Al3Y2Zn [Fmmm], neutral V_Zn, 36-atom simulation cell / AM05 / N(E) within ~0.4 eV of EF: 0.542 states/eV per atom
Co2HfSi2 [I4/mmm] / MS-B86bl / N(E) within ~0.4 eV of EF: 0.456 states/eV per atom
Ba4Rh2Ag [I-42d], In substituting for Ag, 1 in 4 / rMS-RPBEl / N(E) within ~0.4 eV of EF: 0.500 states/eV per atom
S8V5 [C2/m], Cd_V (site 1 of 3), 1 out of 10 / DFT (r2SCAN) / N(E) within ~0.4 eV of EF: 0.431 states/eV per atom / spin polarization P close to the Fermi level: 14.57 % / net magnetic moment of the simulation cell (spin only): 12.15 Bohr magnetons / maximum site-projected spin moment: 1.736 Bohr magnetons
AgCCrY2 [P4/mmm] / DFT (r2SCAN) / N(E) within ~0.4 eV of EF: 0.419 states/eV per atom / spin polarization P close to the Fermi level: -5.90 % / maximum site-projected spin moment: 2.489 Bohr magnetons
Mo2ReS6Se4W2 [Cm] / vdW-DF3-opt1 / N(E) within ~0.4 eV of EF: 0.365 states/eV per atom
LaNi6Si4 [P-6m2], Bi_Si (9-fold site), 1 out of 12 / HSE12s / N(E) within ~0.4 eV of EF: 0.426 states/eV per atom
AgAu2Ca2In3Y [Cm], Hf_Ca, 1 out of 6 / MS-B86bl / N(E) within ~0.4 eV of EF: 0.448 states/eV per atom
Al2CoFe4 [R-3m], neutral Fe_Co, 28-atom simulation cell / DFT (r2SCAN) / N(E) within ~0.4 eV of EF: 0.620 states/eV per atom / spin polarization P close to the Fermi level: -36.37 % / net magnetic moment of the simulation cell (spin only): 44.1 Bohr magnetons / maximum site-projected spin moment: 2.711 Bohr magnetons
N2NbZr [P6_3mc] / vdW-DF2 / N(E) within ~0.4 eV of EF: 0.446 states/eV per atom
C4Si2Ta3Ti3 [P-3m1], neutral N_i, 48-atom simulation cell / DFT-PBEsol / N(E) within ~0.4 eV of EF: 0.322 states/eV per atom
Pt2Sn3 [P63/mmc], Sc substituting for Pt, 8.33% Sc / r2SCAN+SOC / N(E) within ~0.4 eV of EF: 0.349 states/eV per atom
FeSi-type AlPd, As_Pd, 1 out of 16 / optB88-vdW / N(E) within ~0.4 eV of EF: 0.224 states/eV per atom
Ti2RuAu [P4/mmm] / DFT-PBEsol / N(E) within ~0.4 eV of EF: 0.956 states/eV per atom
ordered LiSi0.5Ge1.5As3 [P1] / DFT (LDA) / N(E) within ~0.4 eV of EF: 0.119 states/eV per atom
Cu2PdTi2 [P4/nmm] / DFT (r2SCAN) / N(E) within ~0.4 eV of EF: 0.517 states/eV per atom